Computed values

Ir in Fm-3m, #225, substitutional Au on the Ir site at the 1/2⟨110⟩ edge dislocation, Burgers vector b = 1/2⟨110⟩, ξ = ⟨112⟩, glide on (111), linear defect density of 1 per 9.4 Å
functional: GGA-PBEsol
dNN(Au) at the dislocation core: 2.67 Å
q_Löwdin(Au) at the dislocation core: 0.47 e
distance of the lowest-energy site from the dislocation core centre: 3.5 Å
percentage excess in Voronoi volume at its preferred site in the pristine core: 8.3 %

CoAl in Pm-3m, #221, freestanding [110]-oriented nanowire, 0.66 nm in diameter,, Al6Co6 per period, 12 atoms in total
functional: RPBE on rescaled PBEsol geometries
remark: not checked against measurements
excess energy with respect to bulk at 0 K: 1.088 eV per atom
surface excess energy based on nominal area at 0 K: 2.46 J m⁻²

Ru(10-11): cyclo[CH(CH2CH3)CH2CH2CH2CH2CH2]* → cyclo[C(CH2CH3)CH2CH2CH2CH2CH2]* + H*
functional: rev-vdW-DF2
remark: not checked against measurements
reaction energy with each species adsorbed separately: 0.04 eV

splitting of chemisorbed AlH2 into adsorbed AlH and a hydrogen adatom on Al-terminated θ-CuAl2(001)
functional: rev-vdW-DF2
remark: this method puts whole depositions too far uphill
reaction energy with each species adsorbed separately: 0.18 eV

the reaction (Cp)* → cyclo[CCHCHCHCH]* + H* on Rh(111) precovered with 4.0 CO per nm², 1.01 nm² cell
functional: r²SCAN+rVV10//rev-vdW-DF2
remark: not checked against measurements; the slab's lower magnetic state isn't used
reaction energy with each species adsorbed separately: 0.80 eV

PtSi in Pnma, #62, freestanding [001]-oriented nanowire, 0.76 nm in diameter,, Pt9Si9 per period, 18 atoms in total
functional: RPBE on rescaled r²SCAN geometries
remark: this method missed its lab check on elements' work functions; partly reconstructed from the ideal cut; counted from a Fermi level inside its gap
Φ: 4.56 eV

SiCl3CH3(ads) on CoSi(100) with Co/Si termination
functional: RPBE//rev-vdW-DF2
remark: the same calculation in rev-vdW-DF2 missed its lab check; an adsorbed state has a lower form, perhaps behind a barrier
surface binding energy of the adsorbate, Eb (negative if bound): 0.19 eV
E_f (vs. CH4(g), SiH4(g), HCl(g), H2(g)): -1.77 eV

one Zn atom on free-standing monolayer 1T-TiS2 with two S vacancies, one in each face and as close as they can be, where it lands
functional: r²SCAN+rVV10
net atomic charge of Zn from Bader analysis: 0.16 e
Hirshfeld moment on Zn: 0.01 μB
total spin magnetic moment: 4 μB
shortest Zn-S distance: 2.46 Å
shortest Zn-Ti distance: 2.67 Å

amorphous oxide with a metal composition of In:Ga:Zn = 1:2:1, O atom (bonded to 1 In and 3 Zn; 2.93 Å from the defect) at an O vacancy (charge 0; the missing O was bonded to 1 In, 2 Ga and 1 Zn; nearest metals Ga at 1.6 Å, In at 1.7 Å, Ga at 2.1 Å, Zn at 2.5 Å and Zn at 3.6 Å)
functional: HSE06 on r²SCAN geometries
remark: such values missed their lab check; a learned potential made the glass
¹⁷O quadrupole coupling constant (C_Q): 1.89 MHz

AlMe3 adsorbed on β-Si3N4(0001) with 6.0 OH and 6.0 NH per nm², adsorbed without dissociation, 0.67/nm²
functional: CCSD(T)-corrected RPA+rSE//r²SCAN+rVV10
remark: not checked against measurements; counts from the monomer, though the vapour can be largely dimers; the surface is metastable, as it has a lower form
adsorption energy, negative when adsorption is favourable: -1.03 eV

the aqueous cleavage of the Si-N bond of Si(NH2)2F-NHSiH3 (a cluster model of silicon nitride) by H3PO4 with H3O⁺, 3 further explicit waters, etchant at 1 mol/L, its parts already together, associative path
functional: r²SCAN-D4/SMD//B3LYP-D4
remark: this method missed its lab check; probably overstates the barrier, as another protonated group would leave first; ωB97M-V's Si-N barriers are far below those from measured etch rates
Gibbs free energy barrier at 25 °C (largest rise from the reactants or any preceding minimum): 48.9 kJ mol⁻¹
log10 of the per-bond transition state theory rate in s⁻¹ at 25 °C with 1 M preformed etchant complex: 4.2

amorphous SiO2 with 4.1 OH/nm², reaction O-[C3H9Si]* + RuCpEt(CO)2 → O-Ru(C5H5)(CO)2* + [C3H9Si]Et (RuCpEt(CO)2 = dicarbonyl(cyclopentadienyl)(ethyl)ruthenium) at a full inhibitor layer of (dimethylamino)trimethylsilane (bound by SiMe3(NMe2) + H* → SiC3H9* + C2H7N; 2.8 per nm²), less one molecule per cell,, supercell area of 1.45 nm²
functional: optB88-vdW//r²SCAN+rVV10
remark: not checked against measurements; from a constrained structure, not a true saddle; one patch of a glass that a learned potential made; the slab has a lower form
saddle-point energy relative to the isolated reactants: 4.18 eV
surface reaction barrier starting from the adsorbed state: 5.13 eV

Al3Nb in I4/mmm, Cl on Al's site, the 2b Al site, D022 structure
functional: RPBE
remark: not checked against measurements
relative formation energy of Cl (most stable site = 0) under extreme Al-rich conditions, at which a native defect forms at no energy cost: 2.87 eV
relative formation energy of Cl (most stable site = 0) under extreme Nb-rich conditions, at which a native defect forms at no energy cost: 0.04 eV
formation energy relative to the most stable Cl site, at the midpoint of the chemical potential range: 0.96 eV

gaseous NiCl2(NCMe), name: (acetonitrile)dichloronickel
functional: ωB97X-D3(BJ)
Hirshfeld charge q(Ni): 0.36 e
Hirshfeld net atomic charge on each chlorine: -0.31 e
Hirshfeld charge on the acetonitrile ligand: 0.26 e
integrated spin density on the Ni atom (Hirshfeld partitioning): 1.69
unpaired spin population on each chlorine from Hirshfeld analysis: 0.13
Hirshfeld spin population on the acetonitrile ligand: 0.05

amorphous Al2O3 on amorphous InGaZnO4, In atom (bonded to 6 O at 2.06 to 2.33 Å; 3.5 Å from the defect's centre; 4.3 Å into the amorphous InGaZnO4 from the interface) at a Ga vacancy with added 2 H (charge +1; 2.0 Å into the amorphous InGaZnO4 from the interface) in a stack
functional: PBEsol ΔSCF on HSE06 geometries
remark: atoms' shifts narrowly missed their lab check; one small model of the interface; includes a wider rearrangement of the stack; a lower structure may be missing
In 3d core-electron binding energy shift (ΔCEBE), zeroed at the interior average of the amorphous InGaZnO4 film without the defect: -0.06 eV
indium 3d chemical shift excluding final-state screening, referred to the average photoemission line inside the amorphous InGaZnO4 film without the defect: -0.09 eV
total minus initial-state In 3d BE shift, both measured from the mean line inside the amorphous InGaZnO4 with the defect absent: 0.03 eV

amorphous oxide with a metal composition of In:Ga:Zn = 1:1:2, 18 non-hydroxyl O atoms (those within 4 Å of the defect) at an O vacancy holding two H (charge +2; as one H on metal and a hydroxyl; the missing O was bonded to 1 In, 1 Ga and 2 Zn; nearest metals In at 2.0 Å, Zn at 2.2 Å, Zn at 2.4 Å, Ga at 2.6 Å and Zn at 3.5 Å)
functional: r²SCAN
remark: not checked against measurements; a learned potential made the glass; includes a lasting rearrangement of the glass; without the cell's charged background, about 0.2 eV higher per unit of positive charge
site-averaged initial-state O 1s CLBE shift relative to the same sites without the defect: 0.02 eV

AlCl3 adsorbed on hydroxylated m-HfO2(001), 7.6 bridging OH nm⁻², adsorbed without dissociation, 0.95/nm²
functional: RPBE-D3//r²SCAN+rVV10
remark: not checked against measurements; at best metastable, as a reacted form is lower in r2SCAN+rVV10
binding energy relative to ½ Al2Cl6 (negative = more stable than ½ Al2Cl6): -1.72 eV

Cr–Tl pair (neutral atoms, isolated), lowest-energy state found, with respect to the isolated atoms
functional: scalar-relativistic Hartree-Fock
remark: not checked against measurements
interaction energy ΔE_int at 0.3 Å: 10743.6 eV
interaction energy ΔE_int at 0.35 Å: 7146.2 eV
interaction energy ΔE_int at 0.4 Å: 4869.2 eV
interaction energy ΔE_int at 0.45 Å: 3436.9 eV
interaction energy ΔE_int at 0.5 Å: 2497.6 eV
interaction energy ΔE_int at 0.6 Å: 1374.2 eV

otherwise clean Si(001)-2×1, band of the Si-H stretch of SiH bonded to Ge and two Si (one mode per cell) at the reacting site before the step H* + H* → H2(g) (at the two atoms of one dimer (Si-H and Ge-H)), 2.4 nm² cell
functional: GGA-PBEsol
harmonic wavenumber: 2104 cm-1

gaseous GaCl2(OPh), name: dichloro(phenoxo)gallium
functional: ωB97X-D3(BJ)
centre-to-ligand Ga–Cl distance: 2.105 Å
Ga-O internuclear distance: 1.770 Å
Cl-Ga-Cl bond angle: 121 deg
minimum Cl-Ga-O angle: 117 deg
maximum bond angle θ(Cl-Ga-O): 122 deg

gaseous Hf(NMe2)2(OEt), name: bis(dimethylamido)(ethoxo)hafnium
functional: B2GP-PLYP-D3(BJ)//ωB97X-D3(BJ)
remark: not checked against measurements
ionization energy without geometry relaxation: 5.59 eV
adiabatic ionisation energy: 5.34 eV
EA (vertical): 0.19 eV
electron affinity E(optimized neutral) − E(optimized anion): 0.24 eV
first VDE of the corresponding monoanion: 0.40 eV

amorphous InZnO_x (In/Zn = 1/3), Zn atom (bonded to 4 O; 2.85 Å from the defect) at an O vacancy holding two H (charge 0; as two H on metals; the missing O was bonded to 3 In and 1 Zn; nearest metals In at 2.1 Å, Zn at 2.1 Å, In at 2.2 Å, In at 2.6 Å and Zn at 2.9 Å)
functional: r²SCAN
remark: not checked against measurements; a learned potential made the glass; with the core hole its sign may differ
Zn 1s XPS binding energy shift (initial-state approximation) referenced to the mean of all Zn sites in the defect-free film: 0.56 eV
initial-state zinc 1s core-electron binding energy minus that of the same atom without the defect: 0.10 eV

amorphous oxide with a metal composition of In:Ga:Zn = 2:2:1, O atom (bonded to 1 In, 1 Ga and 2 Zn at 1.97 to 2.20 Å), melt-quench model no. 4, without defects
functional: r²SCAN
remark: such values missed their lab check; a learned potential made the glass
¹⁷O quadrupole coupling constant (C_Q): 1.78 MHz
quadrupolar asymmetry: 0.37

breakdown of Co(CO)3(NO) already adsorbed on cobalt (0001) into Co(CO)3* and NO*
functional: RPBE//rev-vdW-DF2
remark: it probably has a faster way to split
TS energy vs. gas-phase reactant: -0.50 eV